RPBE against the same mixture predicts that Hf<sub>2</sub>PdH<sub>2</sub> (hafnium palladium hydride) (space group I4/mmm) (compare: mixture) has a RPBE formation energy with respect to the mixture of competing phases of 37 meV per atom.

RPBE against the same mixture gives β-Ni3Sb (space group Fm-3m) (compare: mixture) a RPBE formation energy with respect to the mixture of competing phases of 43 meV per atom.

RPBE against the same mixture gives Na<sub>2</sub>CaSiO<sub>4</sub> (sodium calcium orthosilicate) (space group P2<sub>1</sub>3) (compare: mixture) a RPBE formation energy with respect to the mixture of competing phases of 66 meV per atom.

RPBE against the same mixture gives SrIn<sub>3</sub>Ge (strontium indium germanide) (space group I4mm) (compare: mixture) a RPBE formation energy with respect to the mixture of competing phases of 51 meV per atom.

RPBE against the same mixture gives intermetallic SrZn<sub>4</sub>Al (space group Cmmm) (compare: mixture) a RPBE formation energy with respect to the mixture of competing phases of 17 meV per atom.

RPBE against the same mixture gives K4Cu2Te5 (space group Imm2) (compare: mixture) a RPBE formation energy with respect to the mixture of competing phases of 30 meV per atom.

RPBE against the same mixture predicts that BiPd2Dy (space group Fm-3m, No. 225) (compare: mixture) has a RPBE formation energy with respect to the mixture of competing phases of 74 meV per atom.

RPBE against the same mixture gives NaZnNi<sub>2</sub>O<sub>4</sub> (sodium zinc nickel oxide) (space group C2/m) (compare: mixture) a RPBE formation energy with respect to the mixture of competing phases of 61 meV per atom.

RPBE against the same mixture predicts that intermetallic ZnAl<sub>2</sub> (space group Pnma) (compare: mixture) has a RPBE formation energy with respect to the mixture of competing phases of 31 meV per atom.

RPBE against the same mixture predicts that TaVH<sub>3</sub> (tantalum vanadium hydride) (space group Cmme) (compare: mixture) has a RPBE formation energy with respect to the mixture of competing phases of 59 meV per atom.

RPBE against the same mixture predicts that LiAlS<sub>4</sub> (lithium aluminum sulfide) (space group P2<sub>1</sub>/c) (compare: mixture) has a RPBE formation energy with respect to the mixture of competing phases of 196 meV per atom.

RPBE against the same mixture predicts that Mo<sub>6</sub>IrSi (molybdenum iridium silicide) (space group Pm-3) (compare: mixture) has a RPBE formation energy with respect to the mixture of competing phases of 22 meV per atom.

RPBE against the same mixture gives TiNiB (titanium nickel boride) (space group Cmcm) (compare: mixture) a RPBE formation energy with respect to the mixture of competing phases of 60 meV per atom.

RPBE against the same mixture predicts that intermetallic BaCu<sub>2</sub>Sn<sub>2</sub> (space group C2/m) (compare: mixture) has a RPBE formation energy with respect to the mixture of competing phases of 5 meV per atom.

RPBE against the same mixture predicts that O<sub>7</sub>P<sub>2</sub>Pb (space group P2<sub>1</sub>2<sub>1</sub>2<sub>1</sub>) (compare: mixture) has a RPBE formation energy with respect to the mixture of competing phases of 123 meV per atom.

RPBE against the same mixture predicts that LuAl2Si2 (space group P-3m1) (compare: mixture) has a RPBE formation energy with respect to the mixture of competing phases of 27 meV per atom.

RPBE against the same mixture predicts that intermetallic ScTiPt<sub>2</sub> (space group Fm-3m) (compare: mixture) has a RPBE formation energy with respect to the mixture of competing phases of 110 meV per atom.

RPBE against the same mixture predicts that LuHg8Ga (space group R-3m) (compare: mixture) has a RPBE formation energy with respect to the mixture of competing phases of 257 meV per atom.

RPBE against the same mixture gives LiCa<sub>2</sub>NpO<sub>6</sub> (lithium calcium neptunium oxide) (space group P2<sub>1</sub>/c) (compare: mixture) a RPBE formation energy with respect to the mixture of competing phases of 16 meV per atom.

RPBE against the same mixture gives Sr2Pd2GeP (space group P-6m2) (compare: mixture) a RPBE formation energy with respect to the mixture of competing phases of 32 meV per atom.